We ran r2SCAN on orthorhombic LaMg2TaN4 (space group Pmn21) (300 K) and found that its a-axis κ_ph within one 100 nm crystallite is 6.4 W/m-K, its intragranular κ_lat along the b axis (grain size 100 nm) is 2.7 W/m-K and its lattice contribution to the thermal conductivity along c within one grain of size 100 nm is 4.4 W/m-K.
We ran r2SCAN on orthorhombic Ca3Al2As4 (space group Pnnm) (600 K) and found that its a-axis κ_ph within one 100 nm crystallite is 1.0 W/m-K, its intragranular κ_lat along the b axis (grain size 100 nm) is 1.3 W/m-K and its lattice contribution to the thermal conductivity along c within one grain of size 100 nm is 2.7 W/m-K.
When triclinic CuZrF6 (space group P-1) (300 K) is calculated with r2SCAN, the a-axis κ_ph within one 100 nm crystallite is 2.1 W/m-K, the intragranular κ_lat along the b axis (grain size 100 nm) is 1.7 W/m-K and the lattice contribution to the thermal conductivity along c within one grain of size 100 nm is 2.5 W/m-K.
We ran r2SCAN+rVV10 on CuInTeS (space group I212121) (at 300 K) and found that its a-axis κ_ph within one 100 nm crystallite is 3.0 W/m-K, its intragranular κ_lat along the b axis (grain size 100 nm) is 2.9 W/m-K and its lattice contribution to the thermal conductivity along c within one grain of size 100 nm is 2.2 W/m-K.
We ran r2SCAN on monoclinic KYbSiS4 (space group P21) (600 K) and found that its a-axis κ_ph within one 100 nm crystallite is 0.68 W/m-K, its intragranular κ_lat along the b axis (grain size 100 nm) is 0.56 W/m-K and its lattice contribution to the thermal conductivity along c within one grain of size 100 nm is 0.31 W/m-K.
When NaCaMn2(HPO4)2(PO4) (space group C2/c) (at 300 K) is calculated with r2SCAN+U, the a-axis κ_ph within one 100 nm crystallite is 2.1 W/m-K, the intragranular κ_lat along the b axis (grain size 100 nm) is 1.9 W/m-K and the lattice contribution to the thermal conductivity along c within one grain of size 100 nm is 2.1 W/m-K.
We ran r2SCAN on rhombohedral TlYbS2 (space group R-3m) (300 K) and found that its a-axis κ_ph within one 100 nm crystallite is 1.9 W/m-K, its intragranular κ_lat along the b axis (grain size 100 nm) is 1.9 W/m-K and its lattice contribution to the thermal conductivity along c within one grain of size 100 nm is 0.73 W/m-K.
We ran r2SCAN on Y3CuSnS7 (space group P63) (at 300 K) and found that its a-axis κ_ph within one 100 nm crystallite is 0.89 W/m-K, its intragranular κ_lat along the b axis (grain size 100 nm) is 0.89 W/m-K and its lattice contribution to the thermal conductivity along c within one grain of size 100 nm is 1.1 W/m-K.
When UVO5 (space group Pbcm) (at 600 K) is calculated with r2SCAN+U, the a-axis κ_ph within one 100 nm crystallite is 4.1 W/m-K, the intragranular κ_lat along the b axis (grain size 100 nm) is 1.7 W/m-K and the lattice contribution to the thermal conductivity along c within one grain of size 100 nm is 3.2 W/m-K.
We ran r2SCAN+U on rhombohedral Zn2FeCr3O8 (space group R-3m) (600 K) and found that its a-axis κ_ph within one 100 nm crystallite is 7.9 W/m-K, its intragranular κ_lat along the b axis (grain size 100 nm) is 7.9 W/m-K and its lattice contribution to the thermal conductivity along c within one grain of size 100 nm is 7.4 W/m-K.
We ran r2SCAN on monoclinic SrTaO2N (space group Cc) (300 K) and found that its a-axis κ_ph within one 100 nm crystallite is 4.2 W/m-K, its intragranular κ_lat along the b axis (grain size 100 nm) is 3.4 W/m-K and its lattice contribution to the thermal conductivity along c within one grain of size 100 nm is 4.0 W/m-K.
When rhombohedral Ca3TeO6 (space group R-3) (300 K) is calculated with r2SCAN, the a-axis κ_ph within one 100 nm crystallite is 5.3 W/m-K, the intragranular κ_lat along the b axis (grain size 100 nm) is 5.3 W/m-K and the lattice contribution to the thermal conductivity along c within one grain of size 100 nm is 4.8 W/m-K.
When SrCaPb (space group Pnma) (at 300 K) is calculated with r2SCAN, the a-axis κ_ph within one 100 nm crystallite is 0.95 W/m-K, the intragranular κ_lat along the b axis (grain size 100 nm) is 1.2 W/m-K and the lattice contribution to the thermal conductivity along c within one grain of size 100 nm is 0.97 W/m-K.
We ran r2SCAN+U on MoPO4 (space group Cmcm) (at 600 K) and found that its a-axis κ_ph within one 100 nm crystallite is 9.2 W/m-K, its intragranular κ_lat along the b axis (grain size 100 nm) is 5.2 W/m-K and its lattice contribution to the thermal conductivity along c within one grain of size 100 nm is 7.3 W/m-K.
When CaVO2 (space group R-3m) (at 300 K) is calculated with r2SCAN+U, the a-axis κ_ph within one 100 nm crystallite is 20 W/m-K, the intragranular κ_lat along the b axis (grain size 100 nm) is 20 W/m-K and the lattice contribution to the thermal conductivity along c within one grain of size 100 nm is 15 W/m-K.
We ran r2SCAN+U on monoclinic Na3FeO3 (space group P21/c) (300 K) and found that its a-axis κ_ph within one 100 nm crystallite is 2.7 W/m-K, its intragranular κ_lat along the b axis (grain size 100 nm) is 1.9 W/m-K and its lattice contribution to the thermal conductivity along c within one grain of size 100 nm is 3.0 W/m-K.